Simulation summary

r2SCAN+rVV10 predicts that CaSnTe2 (R-3m) has a ρ_calc of 5.31 g/cm^3, a signed distance to the hull of all other phases (positive above) of 52 meV/atom and a cohesive energy of 3.72 eV/atom.